Simulation summary

compound & symmetry & method & result \\
\hline
BaSnF4 & Cmcm & DFT (r2SCAN) & computed energy gap 3.60 eV \\
CaIrO4 & No. 7 & hybrid DFT (HSE06) & minimum electron effective mass m*e,min over all directions 0.85 m_0; electron effective mass along the heaviest direction 12 m_0; n-type DOS effective mass 2.2 m_0; conduction band effective density of states Nc at 300 K 7.9e+19 per cm³; mh 4.4 m_0; hole effective mass along the lightest direction 2.8 m_0 \\